Calculated properties

| Formula | Space group | experiment | Method | Remark | E$_{form}$ [eV per atom] |
|---|---|---|---|---|---|
| hexagonal WSnSe$_{4}$ | P-6m2 | - | SevenNet-l3i5 (machine-learned potential) | doubtful: it includes the strain energy of another functional's geometry | -0.3 |
| rhombohedral CdMg$_{4}$SeTe$_{4}$ | R-3m | - | r2SCAN+D3(BJ) | doubtful: it includes the strain energy of another functional's geometry | -0.9 |
| orthorhombic BiPb$_{2}$TaO$_{6}$ | Pmm2 | - | PBE | doubtful: it includes the strain energy of another functional's geometry | -1.6 |
| monoclinic Sn$_{3}$GeSi$_{2}$N$_{8}$ | Pm | - | PET-OMAD-S (machine-learned potential) | - | -0.3 |
| rhombohedral AgAsSe$_{2}$ | R-3m | AgAsSe2 (phase not stated): formation enthalpy = -54.4 kJ/mol (298 K, EMF) | PBEsol | - | -0.1 |
| orthorhombic Cr$_{2}$OSeI$_{2}$ | Pmm2 | - | r2SCAN+rVV10 | - | -1.0 |
| tetragonal AgInSe$_{2}$ | I4/mcm | AgInSe2 (I-42d): formation enthalpy = -241.8 kJ/mol | PBEsol | doubtful: it includes the strain energy of another functional's geometry | -0.2 |
| FeB-type HfSi | - | formation enthalpy = -34 kcal/mol (298 K, listed as formation energy) | PET-OMAD-S (machine-learned potential) | - | -0.9 |
| monoclinic PbSr$_{3}$F$_{8}$ | C2/m | - | PBEsol | - | -3.6 |
| orthorhombic CaIn$_{2}$Al$_{2}$ | Imm2 | - | LDA | - | -0.2 |
| m-ZrO$_{2}$ | - | formation enthalpy = -1080 kJ/mol (monoclinic, 298 K) | MACE-MPA-0 (machine-learned potential) | - | -3.5 |
| orthorhombic WVN$_{2}$ | Pmm2 | - | PBEsol | - | -0.9 |